DFT results

Formula & Symmetry & System & Method & Remark & Result \\
\hline
SrCaTi4O10 & P1 & -1% biaxial strain in the (100) plane & hybrid DFT (HSE06) & - & lattice constant a 5.708 Å; lattice constant b 5.652 Å; lattice constant c 7.287 Å; density 3.860 g/cm³; mean distance to the nearest neighbour 1.869 Å; shortest distance from Ti to its first shell of neighbours 1.777 Å \\
Al2SSe2 & I4_1md & -3.6% axial strain in the [110] direction & SevenNet-0 (machine-learned potential) & - & energy relative to the unstrained cell 1.294 meV/atom; uniaxial stress, positive in tension -0.414 GPa \\
MoMn2Al5 intermetallic & I4/mmm & -4.5% axial strain in the [100] direction & DFT (r2SCAN) & - & magnetic moment 0.68 μB/atom \\
magnesium zinc hafnium nitride (MgZn3Hf4N8) & C2 & - & DFT (r2SCAN) & doubtful & hole mass (harmonic mean over directions) 1.825 m_e \\
ZrHf3P4O2 & Amm2 & - & N12-SX & - & calculated band gap 0.00 eV \\
magnesium cadmium zinc selenide (MgCdZn4Se6) & P3m1 & - & DFT (PBEsol) & - & volume 23.9 Å³/atom \\
Mg2HgSe2Te & Cmc21 & - & hybrid DFT (HSE06) & - & density 5.044 g/cm³; mean distance to the nearest neighbour 2.635 Å; lattice constant a 13.12 Å; lattice constant b 7.529 Å; lattice constant c 7.127 Å; mean distance from the Hg site to its 4 nearest neighbours 2.763 Å \\
Hf3TiTa4Si4 & Amm2 & -3% uniaxial strain along [010], other dimensions held & PET-OMat-S (machine-learned potential) & - & energy relative to the unstrained cell 18.46 meV/atom; uniaxial stress, positive in tension -11.70 GPa \\
Co3Ga intermetallic & Fm-3m & - & LDA (VWN) & - & calculated band gap 0.00 eV \\
chromium hafnium carbide (Cr2Hf2C3) & C2/m & - & PET-OMat-S (machine-learned potential) & - & volume 11.6 Å³/atom \\
rubidium cadmium tin telluride (Rb2CdSnTe4) & I-42m & - & DFT (PBEsol) & - & hole mass (harmonic mean over directions) 0.697 m_e; shear modulus (Hill average) 9.51 GPa; Young's modulus (Hill average) 24.21 GPa; elastic constant C11 30.34 GPa; elastic constant C12 11.12 GPa \\
AgCo2Sn4 intermetallic & R-3m & - & MS1 & doubtful & density of states within about 0.2 eV of the Fermi level 0.512 states/eV per atom \\